LDA gives CuZn (P4/mmm, No. 123) (remark: doubtful: it includes the strain energy of another functional's geometry) an energy relative to the CuPt type structure of -34.06 meV/atom.
r2SCAN gives Ba3CaCr4O12 (P1, No. 1) a largest spin moment on one atom of 2.090 μB.
PBEsol predicts that Co9Cu5 (P3m1, No. 156) has a lattice constant a of 2.466 Å, a lattice constant c of 28.50 Å, a density of 9.383 g/cm³, a mean distance to the nearest neighbour of 2.434 Å, a shortest distance from Cu to its first shell of neighbours of 2.466 Å and a longest distance from Cu to its first shell of neighbours of 2.534 Å.
r2SCAN gives InAg3O2 (Cmme) (at 4 GPa) a lattice constant a of 6.166 Å, a lattice constant b of 8.335 Å, a lattice constant c of 7.783 Å, a density of 7.811 g/cm³, a mean distance to the nearest neighbour of 2.114 Å and a shortest distance from Ag to its first shell of neighbours of 2.087 Å.
r2SCAN gives cristobalite-like boron phosphate (-1.5% uniaxial strain along [110], other dimensions held) (remark: doubtful) a hole mass (harmonic mean over directions) of 3.630 m_e.
PBEsol gives wurtzite aluminum antimonide (+3% shear strain between [1-100] and [0001]) an energy relative to the unstrained cell of 1.842 meV/atom and a shear stress of 0.672 GPa.
PBEsol predicts that a sheet of Mo2V2Se3Te5 (remark: doubtful) has a work function of 4.73 eV.
PBEsol predicts that Sr2ZrHfO6 (Cm, No. 8) has an energy relative to the Amm2 structure of 0.12 meV/atom.
MACE-MPA-0 (machine-learned potential) gives ZrSnO4 (Cmmm, No. 65) (-3% biaxial strain in the (010) plane, other dimensions held) an energy relative to the unstrained cell of 40.70 meV/atom and a mean in-plane stress, positive in tension of -17.83 GPa.
SevenNet-l3i5 (machine-learned potential) predicts that ordered NaIn0.5Ga0.5 (F-43m, No. 216) has a lowest optical phonon at the zone centre (negative if imaginary) of 89.06 cm⁻¹.
PBEsol gives a sheet of TiBr3 (on the lattice of TiCl3) (remark: doubtful: the average over energy may be far from the value at the Fermi level itself, and can even change the other way) a spin polarisation near the Fermi level of 95.50 %.
r2SCAN predicts that PtAgRhAl (Pmmm, No. 47) has a volume of 14.9 Å³ per atom.